reaction Cu(hfac)2* → Cu(CF3C(O)CC(CF3)O)(hfac)* + H* on Al-terminated θ-CuAl2(001) precovered with 21.9 Cu per nm², 1.83 nm² cell, hfac: hexafluoroacetylacetonate by rev-vdW-DF2 (remark: this method missed its lab check on clean surfaces' barriers; the surface itself rearranges; counts from the reactant's rearranged layer; the layer is metastable; it binds differently on the clean surface) => TS energy shift, covered minus clean surface, gas-referenced 2.18 eV
electron attachment to an isolated Al(SiH₃)Cl molecule with dissociation into neutral AlCl and the SiH₃⁻ anion by ωB97M-V//ωB97X-D3(BJ) (remark: not checked against measurements) => thermochemical threshold E_th(0 K) -0.58 eV
nitrogen vacancy near the Si₃N₄/Si(111) interface, 5.1 Å into the amorphous Si3N4 from interface 2, at a site bonded to 3 Si by TASK (remark: one site in one model; not converged with the cell's size; the same calculation in HSE06 missed its lab check) => effective U for charge state 0 -1.26 eV
rearranged form of amorphous InGaZnO4 with OH, recoil ejection of Ga(OH) from the surface, kick along the outward normal to the group Ga(OH) as a whole, which has 3 Ga-O bonds to the surface and whose Ga lies 2.48 Å below the highest atom, 1.16 nm² cell at 0 K, one trajectory after a recoil of 16.61 eV by r2SCAN molecular dynamics (remark: may be off, as the trajectory didn't conserve energy well; a learned potential made the glass) => atomic-sphere magnetic moment of the Ga(OH) group at t = 8.73 fs 0.00 Bohr magnetons, atomic-sphere magnetic moment of the Ga(OH) group at t = 17.73 fs 0.00 Bohr magnetons, atomic-sphere magnetic moment of the Ga(OH) group at t = 28.23 fs 0.00 Bohr magnetons, atomic-sphere magnetic moment of the Ga(OH) group at t = 38.73 fs 0.00 Bohr magnetons, atomic-sphere magnetic moment of the Ga(OH) group at t = 52.23 fs 0.00 Bohr magnetons, atomic-sphere magnetic moment of the Ga(OH) group at t = 65.73 fs 0.00 Bohr magnetons
Mo(110) with one threefold-site O atom per two top-layer Mo atoms (2×1 periodicity), Cl atom (in Cl3MoO; bonded to Mo, and to Mo of the surface; one of 2 alike) of reacted MoOCl4 (split into Cl3MoO (on Mo and O) and Cl (on Mo)), coverage 0.89 per nm² by PBEsol ΔSCF on r2SCAN+rVV10 geometries (remark: not checked against measurements; other products may be lower) => chemical shift of the chlorine 2p3/2 binding energy relative to chlorine bonded to molybdenum in MoOCl₄ vapour, corrected by adding the work function of the adsorbate-free surface -1.93 eV
reaction Ti(N(CH3)2)3Cp(g) + 1/2 [AlCl3]2(g) + 7/2 H2(g) → TiAl(s) + CpH(g) + 3 HN(CH3)2(g) + 3 HCl(g) by optB88-vdW//rev-vdW-DF2 (remark: this method missed its lab check, putting depositions too far uphill) => ΔE_elec of reaction 5.66 eV, Gibbs reaction energy at 200 °C, all gases at 1 bar each 4.20 eV, Gibbs reaction energy at 300 °C, all gases at 1 bar each 3.83 eV, Gibbs reaction energy at 400 °C, all gases at 1 bar each 3.49 eV
gas-phase reaction FeCpMe(CO)2 → FeMe(CO)2 + Cp by a collision-limit estimate on ωB97M-V//PBE0-D3(BJ) (remark: not checked against measurements; unsure, as CCSD(T) disagrees; a ground state's spin is unsure) => upper bound on log10(k∞/s⁻¹) at 200 °C -14.5, upper bound on log10(k∞/s⁻¹) at 300 °C -8.0, upper bound on log10(k∞/s⁻¹) at 400 °C -3.4
bare Cu(111), reaction Hf(OiPr)4 → C12H27HfO4* + H* (by C-H scission; Hf(OiPr)4 = tetraisopropoxohafnium) at a full inhibitor layer of aniline (bound by aniline → C6H6N* + ½ H2; 5.4 per nm²), less one molecule per cell,, 1.48 nm² cell, gas at 10 Pa by transition-state theory on optB88-vdW//r2SCAN+rVV10 (remark: not checked against measurements; assumes that the H is carried off; with estimated vibrations) => log10 of the net rate per site in s⁻¹ at 150 °C, for this reaction in the absence of competing ones -12.7, log10 of the net rate per site in s⁻¹ at 250 °C, for this reaction in the absence of competing ones -11.1, log10 of the net rate per site in s⁻¹ at 350 °C, for this reaction in the absence of competing ones -9.9
beta-gallium oxide, As_Ga, octahedral Ga site, charge +2 by PBEsol => nearest-neighbor As–O distance (2 O atoms) 1.84 Å, As–O stretching force constant for the 2 nearest O neighbors 8.7 eV/Å², As–O distance (3rd nearest O atom) 1.85 Å, As–O stretching force constant for the 3rd nearest O atom 7.6 eV/Å², 4th shortest As–O interatomic distance 1.89 Å, k_stretch(As–O) for the 4th nearest O 6.0 eV/Å²
wurtzite AlN:Sc with 25% cation substitution and Sc columns running along the c axis, stress-free, Al36Sc12N48 cell by r2SCAN (remark: the same calculation in r2SCAN+rVV10 missed its lab check) => k_t² 14.2 %
gaseous Zr(CH3)2Cp2 by PBE0-D3(BJ) => permanent dipole moment 1.80 D, E_HOMO -6.81 eV, calculated HOMO-LUMO gap (E_LUMO − E_HOMO) 5.77 eV, zero-point vibrational energy (ZPVE) 627.3 kJ/mol, standard molar entropy at 298 K 486 J/(mol K)
carbon (space group Fd-3m, no. 227), Fᵢ, charge +1, no free-carrier scattering, 1e20 defects/cm³ by PBEsol (partly with r2SCAN force constants) + T-matrix and Boltzmann transport (remark: the same calculation in r2SCAN missed its lab check on dopants that give free carriers; from a small supercell, whose images affect the defect strongly; rough, as an atom is too loosely held to be harmonic) => κ_lat at 300 K with defect-induced IFC changes alone (defect mass set to zero) 880 W/m·K